Calculated properties

Calculations on a sheet of BN (Fmm2, no. 42) (4-layer) with HSE06@PBE yield an electron affinity (EA) of 1.53 eV. Measurements on BN (cubic, F-43m) find an electron affinity of -0.3 eV.
Calculations on CoNi3Si6Ti2 (Amm2, no. 38) with DFT-PBEsol (remark: doubtful: the average over energy may be far from the value at the Fermi level itself, and can even change the other way) yield an electronic density of states near the Fermi level (within about 0.4 eV) of 0.335 states/eV per atom.
Calculations on Mg substituting for Ga in Ag2Ga2TeSe3 (Fmm2) (1 in 8) with PBE+D3(BJ) yield a calculated E_gap (HOMO-LUMO) of 0.000 eV.
Calculations on a (010) slab of AlInN6Sc4 (Cmmm, no. 65) (13.4 Å thick layer) with DFT-PBE yield an electron affinity (EA) of 3.37 eV.
Calculations on the (001) surface of gamma-TiCu (P4/nmm) (11.7 Å film) with rev-vdW-DF2 yield an electronic density of states near the Fermi level (within about 0.2 eV) of 1.106 states/eV per atom.
With PBE+D3(BJ), we obtain for a sheet of ordered InTe0.5Se0.5 (R3m, no. 160) (layer number N = 1) (remark: doubtful) an electron affinity (EA) of 4.11 eV.
Calculations on a sheet of InTe (P63/mmc) (1 layer) with DFT (LDA) (remark: doubtful: it includes the strain energy of another functional's geometry) yield a formation energy from the elements of -0.22 eV atom⁻¹.
Calculations on neutral V_Pt (site 1 of 3) in PdPt3Si4 (Pm, no. 6) (32-site supercell, all Δμ = 0 relative to the elemental phases) with DFT (r2SCAN) (remark: doubtful: it includes the strain energy of another functional's geometry) yield a defect formation energy of 1.67 eV.
Calculations on Be4CdSe5 (I-4m2, no. 119) with DFT-PBEsol yield a formation energy from the elements of -0.71 eV atom⁻¹.
Calculations on the (11-20) surface of Cd4SSeTe2 (R3m) (11.0 Å film) with hybrid DFT (HSE06) yield a calculated band-gap energy of 1.98 eV.
With hybrid DFT (HSE06), we obtain for a sheet of 2H-WSSe (P63mc) (2 layers) (remark: doubtful) an electron affinity (EA) of 4.58 eV.
With revPBE, we obtain for Al2GaLi3O6 (C2/m, no. 12) a compression modulus of 128 GPa.
With HSE06@PBE, we obtain for a sheet of ordered InSe0.75S0.25 (Cm, no. 8) (2-layer) (remark: doubtful) an electron affinity (EA) of 4.25 eV.
Calculations on a sheet of OSn (Pmn21, no. 31) (layer number N = 1) with PBE+D3(BJ) yield a mean NN distance of 2.149 angstrom, a thickness between the outermost atoms of 2.682 angstrom, a unit-cell edge length a of 3.381 angstrom and a b-axis length of 3.880 angstrom.
Calculations on a (010) slab of Al2As2GaP (Imm2, no. 44) (12.0 Å thick layer) with DFT-PBE yield a mean NN distance of 2.409 angstrom, a vertical distance between the film's topmost and bottommost nuclei of 10.50 angstrom and a min. internuclear distance of 2.353 angstrom.
With DFT-PBE, we obtain for a (010) slab of BiLi2S4Sc (C2/m, no. 12) (3.8 Å thick layer) an ionization potential of 5.81 eV.
Calculations on a (001) slab of FeB-type NiY (8.1 Å thick layer) with DFT-PBE (remark: doubtful: it includes the strain energy of another functional's geometry) yield a surface energy γ of 1.31 J m⁻².
Calculations on P_Se (site 2 of 3) in Ga2SSe3Tl2 (P3m1, no. 156) (with 8.33% phosphorus) with HSEsol (remark: doubtful: the step to a band edge, which was taken from another method's bands, may not hold here) yield a calculated E_gap (HOMO-LUMO) of 0.000 eV.
Calculations on a (110) film of Au3CuIn2 (about 8 Å thick) with DFT (LDA) yield an electronic density of states near the Fermi level (within about 0.2 eV) of 0.405 states/eV per atom.
Calculations on the (010) surface of Cd2Hg3Se2Te3 (Cm) (4.6 Å film) with DFT (r2SCAN) yield a calculated minimum direct band gap of 1.785 eV.
With DFT-PBEsol, we obtain for the (100) surface of K2PtH4 (I4/mmm) (5.7 Å film) a vertical distance between the film's topmost and bottommost nuclei of 4.718 angstrom and a min. internuclear distance of 1.635 angstrom.
With DFT-PBEsol, we obtain for Pb_Sb (4-fold site) in AlAuNi2Sb2 (R3m, no. 160) (1/8 substitution) an electronic density of states near the Fermi level (within about 0.4 eV) of 0.416 states/eV per atom.
With r2SCAN+rVV10, we obtain for PbMgSeTe (R3m) a calculated maximum gap around the Fermi energy of 0.775 eV and a calculated E_gap (HOMO-LUMO) of 0.775 eV.
With HSE06@PBE, we obtain for a (11-20) slab of BLiSe2 (P3m1, no. 156) (5.3 Å thick layer) a calculated minimum direct band gap of 2.227 eV.
Calculations on a (110) slab of NbSi4Ti (F222, no. 22) (4.1 Å thick layer) with DFT-PBE yield a vacuum work function of 4.15 eV.
With DFT (r2SCAN), we obtain for a (0001) slab of quartz-type GeO2 (7.6 Å thick layer) an electron affinity (EA) of 5.10 eV.
With PBEsol+D3(BJ), we obtain for the (110) surface of Na4H3F (P4/mmm) (4.7 Å film) an ionization potential of 4.20 eV.
Calculations on a (101) slab of CuAu-I-type MnPt (8.9 Å thick layer) with DFT-PBEsol (remark: not the ground state) yield a surface energy γ of 1.70 J m⁻².
With DFT-PBEsol, we obtain for Ag2CoCu (Cm, no. 8) a unit-cell edge length a of 9.056 angstrom, a b-axis length of 2.698 angstrom and a c-axis lattice parameter of 9.288 angstrom.
Calculations on Na4NbO12Ta3 (Im-3m, no. 229) with HSE06@PBE yield a calculated band-gap energy of 3.99 eV.
With PBE0@PBE, we obtain for a (010) slab of SSn (Pnma, no. 62) (10.0 Å thick layer) an electron affinity (EA) of 3.78 eV. In experiments on SSn (Pnma), the electron affinity is 3.65 eV (single crystal, 300 K, XPS and IPES).
With PET-MAD-S 1.6 (machine-learned potential), we obtain for C2SiTa (P63mc, no. 186) a c44 of 83.58 GPa and a νH of 0.280.